First-principles data

Rb3MnGe2Br9 in P-3m1; HSE06; theoretical energy band gap: 2.39 eV
Au5InSi in P4/mmm; HSE06; theoretical energy band gap: 0.00 eV
Cs12PaO7 in R-3; HSE06; theoretical energy band gap: 0.00 eV
K2Yb2BiP in P4mm; HSE06; theoretical energy band gap: 1.36 eV
KNaGa2H8 in R-3m; HSE06; theoretical energy band gap: 5.57 eV
Hf5N4 in R-3m; HSE06; theoretical energy band gap: 0.00 eV
Ba2ReO5(OH) in Cm; r²SCAN; theoretical energy band gap: 2.89 eV
C4H8N2O3 in P21/c; HSE06; theoretical energy band gap: 6.05 eV
C6H7BrClN in P-1; HSE06; theoretical energy band gap: 4.75 eV
RbSbOSe in Cc; HSE06; theoretical energy band gap: 2.72 eV
C10H11Cl5N2Re in P21/m; HSE06; theoretical energy band gap: 2.92 eV
Sr3CoTaO7 in Aea2; HSE06; theoretical energy band gap: 2.47 eV